{"formula": "Hg7Se6Te", "sg": "R3m", "case": "at 0.5 GPa", "xc": "BEEF-vdW", "cell volume per atom [Å^3/atom]": 32.4}
{"formula": "RhN2", "sg": "Pnnm", "case": "+1.6% uniaxial strain along [010]", "xc": "DFT (LDA)", "DOS within ~0.2 eV of E_F [states/eV per atom]": 0.532}
{"formula": "ZrTiPt2Pd4", "sg": "P4/mmm", "xc": "TM", "reflectance (589 nm) [%]": 64.12, "real part of the complex refractive index at 589 nm": 5.095, "optical extinction coefficient at a wavelength of 589 nm": 4.433, "real part of the complex refractive index at 193 nm": 1.130, "optical extinction coefficient at a wavelength of 193 nm": 1.980}
{"formula": "tetragonal Ag4Sr", "sg": "I4/mmm", "case": "(100) in-plane biaxial strain of +1.6%", "xc": "DFT-HSE06", "calculated E_g [eV]": 0.00}
{"formula": "PbO2", "sg": "Pnma", "case": "-1.5% biaxial strain in the (010) plane", "xc": "DFT-HSE06", "remark": "doubtful", "calculated minimum direct band gap [eV]": 0.537}
{"formula": "1T-HfSe2", "sg": "P-3m1", "case": "+3% uniaxial strain along [0001]", "xc": "GLLB-SC", "average electron effective mass [m_e]": 0.51}
{"formula": "monoclinic F2H4K3Rb3", "sg": "C2", "xc": "DFT-PBEsol", "calculated E_g [eV]": 3.36}
{"formula": "tetragonal O5TeTl4", "sg": "I4/m", "xc": "DFT-HSE06", "calculated minimum direct band gap [eV]": 2.042}
{"formula": "hexagonal CsHfI3", "sg": "P6_3/mmc", "xc": "DFT-r2SCAN", "DOS within ~0.2 eV of E_F [states/eV per atom]": 0.520}
{"formula": "TiO2", "sg": "Cmc21", "xc": "DFT-PBEsol", "density [g/cc]": 1.839, "⟨d_NN⟩ [Å]": 1.802, "lattice parameter a [Å]": 5.890, "cell parameter along the b axis [Å]": 10.20, "lattice constant c [Å]": 9.604, "average distance from the Ti site to its 4 nearest neighbors [Å]": 1.802, "measured": "TiO2 (rutile, P42/mnm): density 4.25 g/cm³ (from X-ray cell)"}
{"formula": "rhombohedral Al3CuRh4", "sg": "R-3m", "case": "uniaxial strain ε = -0.5% along [1-100]", "xc": "PET-MAD-S 1.6 (machine-learned potential)", "strain energy per atom [meV atom⁻¹]": 0.241, "uniaxial stress (+ tensile, − compressive) [GPa]": -1.267}
{"formula": "tetragonal Mg4NSb2", "sg": "I4/mmm", "xc": "DFT-r2SCAN", "formation energy per atom [eV/atom]": -0.60}
{"formula": "monoclinic B3Ca5FO9", "sg": "Cm", "case": "[100]–[010] shear strain: +4.5%", "xc": "DFT-HSE06", "calculated minimum direct band gap [eV]": 6.031, "median of the optical transition energies [eV]": 12.39}
{"formula": "ZrIr2Pd", "sg": "P4/mmm", "xc": "DFT-PBEsol", "lowest optical phonon frequency at Γ (imaginary shown as negative) [1/cm]": 127.5}
{"formula": "monoclinic SeTe", "sg": "C2/m", "case": "+2% biaxial strain parallel to (001), zero out-of-plane strain", "xc": "optPBE-vdW", "DOS within ~0.2 eV of E_F [states/eV per atom]": 0.371, "average electron speed at the Fermi level [10⁵ m/s]": 6.829, "strain energy per atom [meV atom⁻¹]": 6.057, "mean in-plane stress (negative in compression) [GPa]": 1.473}
{"formula": "monoclinic As4La3P2Y3", "sg": "C2", "xc": "DFT-r2SCAN", "shortest As–neighbor distance in the first coordination shell [Å]": 2.931, "maximum first-shell bond length around arsenic [Å]": 3.057}
{"formula": "orthorhombic O (oxygen)", "sg": "Cmme", "xc": "DFT (LDA)", "cell volume per atom [Å^3/atom]": 10.9}
{"formula": "tetragonal V2N (divanadium nitride)", "sg": "P4_2/mnm", "xc": "WC", "formation energy per atom [eV/atom]": -1.17, "measured": "V2N (P-31m): formation enthalpy -264.5 kJ/mol (298 K)"}
{"formula": "tetragonal ordered V3Al0.5Ga0.5", "sg": "P-4m2", "case": "(001) in-plane biaxial strain of -0.5%", "xc": "DFT-r2SCAN", "net magnetic moment μ [μ_B/atom]": 0.38}
{"formula": "rhombohedral Al2Si3Zr5", "sg": "R-3m", "xc": "DFT-r2SCAN", "cell volume per atom [Å^3/atom]": 20.9}
{"formula": "VCr7", "sg": "I4/mmm", "case": "at 4 GPa", "xc": "DFT-HSE06", "DOS within ~0.2 eV of E_F [states/eV per atom]": 0.424}
{"formula": "triclinic O9V4Zn2", "sg": "P1", "xc": "PBE+U", "formation energy per atom [eV/atom]": -2.27}
{"formula": "tetragonal Cd4Se5Sn", "sg": "I4/mmm", "case": "uniaxial strain ε = +1.5% along [110]", "xc": "DFT-HSE06", "calculated E_g [eV]": 0.00}
{"formula": "Rb2KAu3Bi2", "sg": "R-3m", "xc": "SOGGA", "directional harmonic mean hole mass ⟨1/m_h*⟩⁻¹ [m_e]": 0.404}
{"formula": "triclinic CoIrO8Sb2", "sg": "P-1", "xc": "DFT-PBEsol", "cell volume per atom [Å^3/atom]": 11.2}
{"formula": "tetragonal In3Ru", "sg": "P4_2/mnm", "case": "(110) in-plane biaxial strain of +3%", "xc": "DFT-PBEsol", "strain energy per atom [meV atom⁻¹]": 20.40, "mean in-plane stress (negative in compression) [GPa]": 4.778}
{"formula": "Sn3GeSi8", "sg": "Cm", "case": "-2.25% uniaxial strain along [001]", "xc": "DFT-r2SCAN", "maximum first-shell bond length around tin [Å]": 2.719, "mean lateral strain ε_lat [%]": 0.421}
{"formula": "orthorhombic CsPbBr3", "sg": "Pnma", "xc": "DFT-PBEsol", "average electron effective mass [m_e]": 0.65}
{"formula": "orthorhombic CoFe3Ni7Pt", "sg": "Pmmm", "case": "(001) in-plane biaxial strain of +1%", "xc": "EAM (force field)", "strain energy per atom [meV atom⁻¹]": 0.856, "mean in-plane stress (negative in compression) [GPa]": 1.173}
{"formula": "tetragonal CoH5Sr2", "sg": "I4mm", "case": "lattice fixed to that of Sr2IrH5", "xc": "DFT-PBEsol", "calculated minimum direct band gap [eV]": 0.391}
{"formula": "monoclinic GeS3Sr2", "sg": "C2/c", "xc": "DFT-HSE06", "average distance from the Ge site to its 6 nearest neighbors [Å]": 2.910}
{"formula": "monoclinic Bi2STe2", "sg": "P2/m", "xc": "rev-vdW-DF2", "average electron effective mass [m_e]": 0.18}